Computed values

Within DFT-r2SCAN, the (001) surface of monoclinic V3Ti2C4 (C2/m) (Ti-terminated, with C beneath) is found to have a work function of 3.1 eV.

Within DFT-r2SCAN, the (11-1) surface of monoclinic AgGeSiP3 (Cm) (terminated by 2 P, with P beneath) is found to have a work function of 5.8 eV.

Within DFT-r2SCAN, the (110) surface of cubic Zr2C (Zr2C-terminated, with Zr beneath) is found to have a work function of 3.2 eV.

Within DFT-r2SCAN, the (131) surface of LaCoGe2 (Cmcm) (ending in Co over Ge) is found to have a work function of 3.7 eV.

Within DFT-r2SCAN, the (21-30) surface of hexagonal SnCuEr (P63/mmc) (terminated by Cu (out of CuSn), with Sn (out of CuSn) and 2 Er beneath) is found to have a work function of 4.1 eV.

The (101) surface of tetragonal CuRhMg4 (I422) (Mg-terminated, with Cu beneath) was studied in DFT-r2SCAN, where its work function equals 3.6 eV.

The (101) surface of ThCr2Si2-type Ru2BaAs2 (As-terminated, with Ru beneath) was studied in DFT-r2SCAN, where its work function equals 4.2 eV.

Within DFT-r2SCAN, the (100) surface of SrMg4Ag2 (P42/mnm) (ending in half a plane of Sr over Mg) is found to have a work function of 3.0 eV.

The (001) surface of tetragonal La2GeS (I41/amd) (La2GeS-terminated, with La2GeS beneath) was studied in r2SCAN+rVV10, where its work function equals 3.3 eV.

Within DFT-r2SCAN, the (101) surface of YRh2Si2 (I4/mmm) (ending in Y over Rh) is found to have a work function of 2.7 eV.

Within DFT-r2SCAN, the (0001) surface of Zr5CuBi3 (P63/mcm) (ending in Zr2Cu over Zr3Bi3) is found to have a work function of 3.2 eV.

Within DFT-r2SCAN, the (0001) surface of hexagonal AuScGe (P63mc) (Au-terminated, with Ge beneath) is found to have a work function of 4.9 eV.

The (100) surface of tetragonal NiNb4P (P4/mcc) (terminated by a half layer of P, with Nb beneath) was studied in DFT-r2SCAN, where its work function equals 4.2 eV.

The (0001) surface of rhombohedral Nb3Ta4 (R-3m) (Nb-terminated, with Ta, Ta, Nb and Ta beneath) was studied in DFT-r2SCAN, where its work function equals 3.7 eV.

Within DFT-r2SCAN, the (001) surface of NbRhSi (Pnma) (ending in Rh over Si) is found to have a work function of 4.3 eV.

Within r2SCAN+rVV10, the (201) surface of orthorhombic LaBa3Te4 (Cmmm) (Te-terminated, with Ba3LaTe2 beneath) is found to have a work function of 2.4 eV.

Within DFT-r2SCAN, the (10-11) surface of YNb3S6 (P63/mcm) (ending in half a plane of Nb over S, S, Nb, S and Y) is found to have a work function of 4.2 eV.

Within DFT-r2SCAN, the (110) surface of tetragonal Nb3Si2 (P4/mbm) (terminated by a half layer of Si, with Nb2Si2 beneath) is found to have a work function of 4.7 eV.

The (011) surface of orthorhombic RuTiGe (Ima2) (Ti-terminated, with 2 Ge beneath) was studied in DFT-r2SCAN, where its work function equals 4.4 eV.

The (110) surface of cubic CdNi4Lu (F-43m) (LuNi2Cd-terminated, with 2 Ni beneath) was studied in DFT-r2SCAN, where its work function equals 3.8 eV.

The (112) surface of tetragonal AuPd5Ge (P4/mmm) (terminated by 2 Pd, with PdAuGe beneath) was studied in DFT-r2SCAN, where its work function equals 5.0 eV.

The (210) surface of antiperovskite AlY3C (Y2C-terminated, with YAl beneath) was studied in DFT-r2SCAN, where its work function equals 2.9 eV.

Within r2SCAN+rVV10, the (001) surface of tetragonal SnCuAg2Se4 (I-4) (terminated by a half layer of Se, with AgCu beneath) is found to have a work function of 5.4 eV.

Within DFT-r2SCAN, the (111) surface of Cr3Al (Pm-3n) (ending in half a plane of Cr over Al) is found to have a work function of 4.1 eV.